Computed values

| crystal | symmetry | system | theory | result |
|---|---|---|---|---|
| cubic potassium metaaluminate | - | - | DFT (r2SCAN) | modulus of rigidity 41 GPa; Young's modulus (Y) 108 GPa |
| HfSeS | No. 156 | - | optB86b-vdW | average volume per atom 23.5 A^3/atom |
| zvyagintsevite (Pd₃Pb) | - | (111) facet | DFT (r2SCAN) | surface energy σ 1.12 J m-2 |
| wurtzite BP | P63mc | - | a search for surface states (r2SCAN) | calculated energy depth to which empty surface states extend into the bandgap 0.72 eV; calculated energy by which filled surface states extend into the bandgap 0.00 eV; calculated total extent of surface states into the band gap 0.72 eV |
| cherepanovite (rhodium monoarsenide) | - | (011) facet | RPBE | H adsorption energy (RPBE) 0.18 eV; adsorption energy of CH₃ calculated with the RPBE functional 0.81 eV; energy of adsorption of H minus that of CH₃ using the Hammer–Hansen–Nørskov revised PBE (RPBE) functional -0.63 eV |
| W₅Se₂ | No. 139 | - | r2SCAN+rVV10 | bulk modulus B 114 GPa |
| chalcopyrite silver gallium diselenide | No. 122 | temperature: 300, doping: 20 | scattering in proportion to the density of states in r2SCAN with spin-orbit coupling | Seebeck coefficient at 300 K and a hole concentration of 10²⁰ cm⁻³ (scattering rate proportional to the DOS) 33 μV/K |
| Ga4GeAs2Te | I-42m | - | r2SCAN+rVV10 | average volume per atom 24.3 A^3/atom |
| Ag₈Mg₁₆Ga₇SbTe₃₂ | No. 121 | non-spin-polarized | HSEsol | E_form -0.65 eV atom⁻¹ |
| ZnSiBiSb | R3m | - | DFT (PBEsol) | E_form 0.24 eV atom⁻¹ |
| Sb2OF8 | C2/c | - | DFT (r2SCAN) | electronic dielectric permittivity εel (r2SCAN meta-GGA) 2.41 |
| La₃BiO | No. 221 | - | r2SCAN+rVV10 | bulk modulus B 77 GPa |
| Cd3TeS2 | Cmc21 | - | a calculation of effective masses (r2SCAN on HSE06's structure, without spin-orbit coupling) | energy separation between the CBM and the opposite-spin conduction band edge 0.00 eV; energy of the next band above the CBM at the same k-point, relative to the CBM 1.23 eV; smallest separation ΔE_min to the next band for near-edge hole states 0.00 eV; lowest hole effective mass in any crystal direction 1.23 mₑ; hole effective mass in the heaviest direction 1.64 mₑ; abs(Ev↑ − Ev↓) 0.00 eV |
| VO(PO4) | P4/nmm | - | GW (G0W0@r2SCAN) | calculated E_gap 3.53 eV |
| cattierite (cobalt disulphide) | - | (201) facet | DFT (r2SCAN) | E_vac − EF 5.16 eV |
| Cu₂Au₅Al | No. 55 | - | DFT (r2SCAN) | net magnetization 0.00 μB per atom |